Computed values

When the 24 Zn atoms in InGaZnO4 (amorphous, quench rate = 3 K/ps) (undefected host, quenched structure no. 7) is calculated with r²SCAN (remark: not checked against measurements; a learned potential made the glass), the mean Zn 1s core-level binding-energy shift in the initial-state approximation for the 21 sites bonded to 4 O, with respect to the mean of all Zn sites is 0.04 eV and the mean Zn 1s core-level binding-energy shift in the initial-state approximation for the 3 sites bonded to 5 O, with respect to the mean of all Zn sites is -0.25 eV.